Crystal & Symmetry & System & Functional & Remark & Result \\
\hline
CoPdNi(11-20) & P3m1, trigonal & 3.9 Å thick film & vdW-DF2 & - & density of states within about 0.2 eV of the Fermi level 1.371 states/eV per atom; spin polarisation near the Fermi level -74.54 %; largest spin moment on one atom 2.050 μB \\
tantalum nitride(10-10) & P6$_3$/mmc, hexagonal & 12.5 Å thick film & DFT (PBE) & - & density of states within about 0.2 eV of the Fermi level 0.288 states/eV per atom \\
Pt$_3$Cd & Pm-3m, cubic & - & r2SCAN meta-GGA & - & density of states within about 0.2 eV of the Fermi level 0.952 states/eV per atom \\
ordered PtGe$_{0.5}$Si$_{0.5}$ & - & (100)-oriented film, ~8 Å thick ({110} of the parent tetragonal lattice), outermost Ge replaced by Pd & RPBE & - & density of states within about 0.2 eV of the Fermi level 0.599 states/eV per atom \\
NaCl-type yttrium bismuthide(110) & - & 11.0 Å thick film & DFT-LDA & - & density of states within about 0.2 eV of the Fermi level 0.340 states/eV per atom \\
silver & - & (0001)-oriented film, ~7 Å thick, outermost Ag replaced by In & PBEsol+D3(BJ) & doubtful & density of states within about 0.2 eV of the Fermi level 0.298 states/eV per atom \\
Nb2C & Pnma & (100) surface, 5.4 Å film & DFT (PBEsol) & - & density of states within about 0.2 eV of the Fermi level 0.976 states/eV per atom \\
body-centered cubic molybdenum(110) & - & 17.9 Å thick film & DFT (PBE) & - & density of states within about 0.2 eV of the Fermi level 0.788 states/eV per atom \\
InBi & P4/nmm & (100) surface, 12.2 Å film & DFT-LDA & doubtful & density of states within about 0.2 eV of the Fermi level 0.458 states/eV per atom \\
Hf2TiCN2 & Imm2 & (010) surface, 11.3 Å film & PBE+rVV10L & - & density of states within about 0.2 eV of the Fermi level 0.365 states/eV per atom \\
fcc palladium(111) & - & 8.9 Å thick film & DFT (PBEsol) & - & density of states within about 0.2 eV of the Fermi level 2.223 states/eV per atom \\
sodium(0001) & P6$_3$/mmc, hexagonal & 15.5 Å thick film & DFT (PBEsol) & - & density of states within about 0.2 eV of the Fermi level 0.494 states/eV per atom \\